According to GGA-PBEsol, the solute Cd on the (111) surface of Ni in Fm-3m (unreconstructed, with the B step (close-packed, with a triangular microfacet), on the vicinal (332) surface with terraces 11.3 Å wide, one Cd per 7.3 Å of step, with Cd in place of a top-layer Ni atom in the terrace's middle) has a Cd magnetic moment of 0.0 μB.